trigonal CuInP2S6 in P31c / r2SCAN+rVV10 / ΔHf: -0.45 eV per atom
orthorhombic Cs2CuF4 in Cmce / r²SCAN / ΔHf: -2.55 eV per atom